DFT results

[LDA] C₂H₈ClNOPb (space group P-1): computed band gap = 2.47 eV
[r2SCAN] NaCdI₃ (space group R-3) (remark: without LO-TO splitting): highest zone-center phonon = 140 cm-1
[r²SCAN+D3(BJ)] C₂H₄N₂S₂ (space group P2₁/c): electron effective mass = 1.19 m_e
[TM] NbCo₂Ir (space group Fm-3m): formation energy = -0.06 eV/atom
[AM05] Ni₃GaC (space group Pm-3m): volume = 10.4 Å³/atom
[r2SCAN] Y₂Pt₅Si₂ (space group P4/mmm): bulk modulus = 168 GPa
[HLE17] YTaN2O (space group P3221) (remark: doubtful): hole mass (harmonic mean over directions) = 1.429 m_e
[PBEsol] NaLiTiTeO₆ (space group R3): volume = 11.9 Å³/atom